Calculations on Ti5V3Al2N6 (P3m1) with r²SCAN yield an a-axis length of 2.958 Å and a c-axis length of 22.91 Å.
With r²SCAN, we obtain for a (101̄0) slab of Ir₃Mg₂Sb (about 8 Å thick (on the ordered crystal's own axes)) a WF of 4.16 eV.
With HSE, we obtain for the (11-20) surface of CoPd4Ni3 (P3m1) (6.6 Å film) a computed band-gap energy of 0.00 eV.
With r2SCAN+D3(BJ), we obtain for NbSe2I2 (C2/m) a mean atomic volume of 30.2 Å3/atom.
With r²SCAN, we obtain for a Zn substitutional on Ga (next to 1 In, 2 S and 1 Se) in a sheet of Ga₃In₃SSe₅ (1 in 9) a valence band maximum below the vacuum level of 5.96 eV.
With HSE, we obtain for a (101̄0) slab of AlPd₄YMg₂ (R3̄m) (3.9 Å film) a WF of 3.44 eV.
With GGA-PBEsol, we obtain for the (010) surface of V3Mo (Cmcm) (16.8 Å film) a WF of 4.76 eV.
With DFT-LDA, we obtain for an O substitutional on N (site 3 of 3) in ordered In₀.₈Al₀.₂N (I4̄m2) (1 in 25) (remark: doubtful: it includes the strain energy of another functional's geometry) a substitution energy of -2.02 eV.
With r2SCAN+SOC, we obtain for a Zn substitutional on Co (site 5 of 5) in Ag₃Co₅ (P3m1) (20% Zn) a DOS near E_F (about ±0.4 eV) of 0.690 states/eV per atom, a total spin magnetic moment of the cell of 7.362 Bohr magnetons, a largest local spin magnetic moment μ_spin of 1.953 Bohr magnetons and a maximum on-site orbital magnetic moment (absolute value) of 0.110 Bohr magnetons.
Calculations on NiPd₃PtFe₅ (P4mm) with EAM (force field) yield a lowest zone-centre optic mode frequency (negative when imaginary) of 49.33 cm^-1.
Calculations on a (112̄0) slab of Al₂CuNi₂ (R3m) (9.3 Å film) with r²SCAN yield a mean nearest-neighbour (NN) spacing of 2.412 Å, a separation of the film's two opposite outermost atomic planes of 8.305 Å and a minimum interatomic distance of 2.308 Å.
With PET-OMat-S (machine-learned potential), we obtain for Pd₃Sr₂P₃ (Immm) a shear modulus (VRH average) of 42.26 GPa, a Young's modulus (Voigt–Reuss–Hill average) of 109.5 GPa and a ν_VRH of 0.296.
Calculations on a neutral Ga vacancy in Ga₄Cr (Im3̄m) (25-atom cell) with HSE yield a DOS near E_F (about ±0.4 eV) of 0.206 states/eV per atom.
Calculations on As substituting for Si in Zr5Sn3Si (P63/mcm) (1 in 4) with r²SCAN yield a DOS near E_F (about ±0.4 eV) of 0.529 states/eV per atom.
Calculations on a neutral Ga vacancy (site 3 of 3) in Ga3Al2As4Sb (Cm) (30-atom cell) with HSE yield a computed largest energy gap near the Fermi level of 0.521 eV and a computed E_LUMO − E_HOMO of 0.000 eV.
Calculations on a Zr substitutional on Ta in V₂Ta₂C₃ (P1̄) (1 in 10) with optB88-vdW yield a DOS near E_F (about ±0.4 eV) of 0.503 states/eV per atom.
With HSE, we obtain for a N substitutional on S (next to 4 Cd) in HgCd₅S₆ (P2) (1 in 12) a computed largest energy gap near the Fermi level of 1.548 eV and a computed E_LUMO − E_HOMO of 0.000 eV.
With BLYP, we obtain for a neutral Ga antisite on the Zn site (site 3 of 3) in Al₃GaZn₄La₂ (P4̄m2) (30-atom cell, from the pure elements) (remark: doubtful: it includes the strain energy of another functional's geometry) a formation energy E_f of 0.03 eV.
With r²SCAN, we obtain for Ga substituting for Ge in Mn2Co3Ge (P-3m1) (1 in 6) a substitution energy of 0.18 eV.
With optB88-vdW, we obtain for LaY6LuSi8 (Cm) (remark: doubtful: it includes the strain energy of another functional's geometry) an E_form of -0.79 eV atom⁻¹.
Calculations on a Ga substitutional on Ti in TiCaSb₂ (R3̄m) (1 in 7) with BEEF-vdW (remark: doubtful: it includes the strain energy of another functional's geometry) yield a substitution energy of 1.49 eV.
With r²SCAN, we obtain for a (100) slab of TlNa₂PO₄ (I4̄2m) (11.2 Å film) an electron affinity (EA) of 3.07 eV.
Calculations on a neutral Ba vacancy in Ba2Ag4Bi3Sb (P-4m2) (30-atom cell, from the pure elements) with HSE (remark: doubtful: it includes the strain energy of another functional's geometry) yield a formation energy E_f of 4.02 eV.
With MACE-MPA-0 (machine-learned potential), we obtain for a neutral Ir vacancy in RhIr₃Y₂ (R3̄m) (24-atom cell, from the pure elements) a formation energy E_f of 2.40 eV.
Calculations on a (010) slab of Sc₆SiSe₅ (about 12 Å thick ({110} on the underlying cubic axes)) with GGA-PBEsol yield an a-axis length of 6.609 Å, a unit-cell edge length b of 6.626 Å, a mean nearest-neighbour (NN) spacing of 2.618 Å and an out-of-plane distance between the outermost atoms of 9.814 Å.
With M06-SX, we obtain for HgAg₂SiOTe₃ (Cm) a computed band-gap energy of 1.16 eV.
Calculations on a (110) slab of WO₂ (Fm3̄m) (13.8 Å film) with optB86b-vdW yield a DOS near E_F (about ±0.2 eV) of 0.690 states/eV per atom.
With TASK, we obtain for a (110) slab of AgAsO₃ (C2/m) (16.3 Å film) an electron affinity (EA) of 4.37 eV.
With GGA-PBEsol, we obtain for a (001) slab of Ru₂NaKO₆ (C2/c) (13.7 Å film) (remark: not the ground state; doubtful: the cells may be in different spin or electronic states, so their differences needn't come from the stated change) a valence band maximum below the vacuum level of 4.55 eV.
With HISS, we obtain for In₃Au₆Sb₂ (P2₁/c) a computed band-gap energy of 0.00 eV.
Calculations on Al₂PtNiCo₃Ti₃ (Cm) with r²SCAN yield a mean Pt–neighbor distance (13 nearest neighbors) of 2.763 Å and a mean Ni–neighbor distance (13 nearest neighbors) of 2.729 Å.
Calculations on Rh substituting for Fe in ε-FeSi (P213) (1 in 32) with SCAN+rVV10 (remark: doubtful: it includes the strain energy of another functional's geometry) yield a substitution energy of -0.35 eV.